formula	space group	case	theory	remark	result
Cu6ZnO8	I4/mmm	P substituting for O, 1 in 16	WC	-	DOS within ~0.4 eV of E_F 0.407 states/eV per atom
CoRh5Mg2B2	P4/mbm	neutral boron on the rhodium site (B_{Rh}) (14-fold site), 40-atom supercell	optPBE-vdW	-	DOS within ~0.4 eV of E_F 0.569 states/eV per atom; spin polarisation near the Fermi level -31.56 %; net spin magnetization integrated over the cell 8.951 Bohr magnetons; max. atomic spin moment m_s 1.987 Bohr magnetons
Cu2Sb-type AlMnGe	-	zinc atom occupying a germanium lattice site (Zn_{Ge}), 1 in every 8 substituted	HISS	doubtful: the cell isn't fully relaxed	DOS within ~0.4 eV of E_F 0.266 states/eV per atom; spin polarisation near the Fermi level -16.15 %; net spin magnetization integrated over the cell 30.71 Bohr magnetons; max. atomic spin moment m_s 4.139 Bohr magnetons
rocksalt TiC	Fm-3m	rhenium atom occupying a titanium lattice site (Re_{Ti}), 3.7% Re doping	GGA-PBEsol	-	DOS within ~0.4 eV of E_F 0.215 states/eV per atom
Co8Mo8VTi15	F-43m	-	rMS-RPBEl	-	DOS within ~0.4 eV of E_F 0.817 states/eV per atom
GaAuTi4C2	P-6m2	neutral carbon vacancy defect (Vac_{C}), 32-atom supercell	HSE	doubtful: the average over energy may be far from the value at the Fermi level itself, and can even change the other way	DOS within ~0.4 eV of E_F 0.465 states/eV per atom
Y6Te3Se2	C2/m	-	HSE12	-	DOS within ~0.4 eV of E_F 0.434 states/eV per atom
MoW4Nb	C2/m	-	HSE	-	DOS within ~0.4 eV of E_F 0.355 states/eV per atom